Computed values

With GGA-PBEsol, we obtain for Co3Ni in C2/m a mean separation ⟨d⟩ between cobalt and its 12 closest neighbors of 2.446 Å.
Calculations on TiCoNiAl2 in Pc (2 + 2 superlattice) with GGA-PBEsol yield a mean separation ⟨d⟩ between cobalt and its 12 closest neighbors of 2.613 Å and a mean separation ⟨d⟩ between nickel and its 12 closest neighbors of 2.620 Å.
With GGA-PBEsol, we obtain for CoIrNiPtCu6 in Pm (superlattice, 1/1 stacking) a mean separation ⟨d⟩ between cobalt and its 12 closest neighbors of 2.565 Å and a mean separation ⟨d⟩ between iridium and its 12 closest neighbors of 2.570 Å.